Ir3WO8 in P2/m, No. 10
functional: PET-OMat-S (machine-learned potential)
wavenumber of the lowest-lying optical phonon at the Brillouin zone centre (negative if imaginary): 97.98 cm^-1

InLu3S4 in Pm-3m, No. 221
functional: PBE
wavenumber of the lowest-lying optical phonon at the Brillouin zone centre (negative if imaginary): 41.80 cm^-1

vacancy-ordered double perovskite SnCs2Cl6
functional: PET-MAD-S 1.6 (machine-learned potential)
wavenumber of the lowest-lying optical phonon at the Brillouin zone centre (negative if imaginary): 56.94 cm^-1

PbLiSi in P63/mmc, No. 194
functional: PBEsol
wavenumber of the lowest-lying optical phonon at the Brillouin zone centre (negative if imaginary): 39.74 cm^-1

Ga4InSb5 in I-4m2, No. 119
functional: PET-OMAD-S+D3(BJ) (machine-learned potential)
wavenumber of the lowest-lying optical phonon at the Brillouin zone centre (negative if imaginary): 33.64 cm^-1

Y2O3 in R-3c, No. 167, constrained to the In2O3 lattice
functional: PBEsol
wavenumber of the lowest-lying optical phonon at the Brillouin zone centre (negative if imaginary): 161.5 cm^-1

In10GaPb in C2
functional: PET-OMAD-S (machine-learned potential)
wavenumber of the lowest-lying optical phonon at the Brillouin zone centre (negative if imaginary): 25.20 cm^-1

TiZrPbCaO6 in P4mm, No. 99
functional: MACE-MPA-0 (machine-learned potential)
wavenumber of the lowest-lying optical phonon at the Brillouin zone centre (negative if imaginary): 23.07 cm^-1

SnGeS2 in P4/mmm, No. 123
functional: LDA
wavenumber of the lowest-lying optical phonon at the Brillouin zone centre (negative if imaginary): -137.9 cm^-1

Y3GaP4 in Pm-3m
functional: PBEsol
wavenumber of the lowest-lying optical phonon at the Brillouin zone centre (negative if imaginary): -91.48 cm^-1

TiGe3O6 in P4/mmm, No. 123
functional: SevenNet-l3i5 (machine-learned potential)
wavenumber of the lowest-lying optical phonon at the Brillouin zone centre (negative if imaginary): -278.6 cm^-1

BaIn2Al2 in Imm2
functional: PET-OMat-S (machine-learned potential)
wavenumber of the lowest-lying optical phonon at the Brillouin zone centre (negative if imaginary): 37.71 cm^-1

SnSi5 in P3m1, +3.6% shear strain between [0001] and [11-20]
functional: PET-MAD-S 1.6 (machine-learned potential)
wavenumber of the lowest-lying optical phonon at the Brillouin zone centre (negative if imaginary): 70.61 cm^-1

cubic BaF2 in Fm-3m
functional: r²SCAN+D3(BJ)
remark: doubtful
wavenumber of the lowest-lying optical phonon at the Brillouin zone centre (negative if imaginary): 195.9 cm^-1

Mg3CTe in Pm-3m, No. 221, under biaxial strain of -0.8% in the (001) plane
functional: PBEsol
wavenumber of the lowest-lying optical phonon at the Brillouin zone centre (negative if imaginary): 117.8 cm^-1

BaCaGa4 in Pmmm
functional: PBE
wavenumber of the lowest-lying optical phonon at the Brillouin zone centre (negative if imaginary): 56.20 cm^-1

BiSrO2I in Cmcm, No. 63, ε_[100] = -1%, uniaxial
functional: PET-OMAD-S (machine-learned potential)
wavenumber of the lowest-lying optical phonon at the Brillouin zone centre (negative if imaginary): 47.31 cm^-1

Cu2OSe in P-6m2, No. 187
functional: MACE-MPA-0 (machine-learned potential)
wavenumber of the lowest-lying optical phonon at the Brillouin zone centre (negative if imaginary): -30.93 cm^-1

MoTa in Cmmm, No. 65, applied [100]–[010] shear of +2.4%
functional: PET-MAD-S 1.6 (machine-learned potential)
wavenumber of the lowest-lying optical phonon at the Brillouin zone centre (negative if imaginary): 143.1 cm^-1

In2PAs in P-4m2, No. 115, ε_[001] = +2.25%, uniaxial
functional: PBEsol
wavenumber of the lowest-lying optical phonon at the Brillouin zone centre (negative if imaginary): 59.08 cm^-1

Cs3HI2 in P4/mmm
functional: PBE+D3(BJ)
wavenumber of the lowest-lying optical phonon at the Brillouin zone centre (negative if imaginary): -51.51 cm^-1

TiZrHf2O8 in C222, No. 21, under biaxial strain of +1.5% in the (001) plane, other dimensions fixed
functional: PBEsol
wavenumber of the lowest-lying optical phonon at the Brillouin zone centre (negative if imaginary): 106.9 cm^-1

W2GeSi3 in Cmmm, No. 65, ε_[100] = -1%, uniaxial
functional: PBEsol
wavenumber of the lowest-lying optical phonon at the Brillouin zone centre (negative if imaginary): 120.7 cm^-1

IrO2 in P42/mnm, No. 136, under biaxial strain of -1.5% in the (001) plane
functional: vdW-DF-C09
wavenumber of the lowest-lying optical phonon at the Brillouin zone centre (negative if imaginary): 134.9 cm^-1

Al2InScN4 in I-4, No. 82
functional: PET-OMAD-S (machine-learned potential)
wavenumber of the lowest-lying optical phonon at the Brillouin zone centre (negative if imaginary): 169.6 cm^-1

hcp Y in P63/mmc, No. 194, ε_[11-20] = -0.75%, uniaxial
functional: PBEsol
wavenumber of the lowest-lying optical phonon at the Brillouin zone centre (negative if imaginary): 88.87 cm^-1

Ti3ZrSi4 in Pmm2, No. 25
functional: SevenNet-l3i5 (machine-learned potential)
remark: doubtful: it relaxed to a cell whose proportions differ from the given one's by over 8%
wavenumber of the lowest-lying optical phonon at the Brillouin zone centre (negative if imaginary): 43.07 cm^-1

hexagonal WN in P-6m2, No. 187, ε_[1-100] = +2.4%, uniaxial
functional: PBEsol
wavenumber of the lowest-lying optical phonon at the Brillouin zone centre (negative if imaginary): 458.4 cm^-1

GaLuPAs in Pmm2, No. 25, under biaxial strain of +1.6% in the (010) plane
functional: PET-OMat-S (machine-learned potential)
wavenumber of the lowest-lying optical phonon at the Brillouin zone centre (negative if imaginary): 60.06 cm^-1

TiSrO3 in Amm2, No. 38
functional: PBEsol
wavenumber of the lowest-lying optical phonon at the Brillouin zone centre (negative if imaginary): -25.33 cm^-1
mean clamped-ion dielectric constant: 6.240
long-wavelength index of refraction (isotropic average): 2.498
experiment: TiSrO3 (Pm-3m): electronic permittivity = 6.2 (from n squared), refractive index = 2.49 (average index, visible)

PdCd3 in Pm-3m, +1.5% uniaxial strain along [001]
functional: PBEsol
wavenumber of the lowest-lying optical phonon at the Brillouin zone centre (negative if imaginary): 93.28 cm^-1

Al2Nb3Ti3C4 in P3m1, No. 156
functional: SevenNet-l3i5 (machine-learned potential)
wavenumber of the lowest-lying optical phonon at the Brillouin zone centre (negative if imaginary): 49.02 cm^-1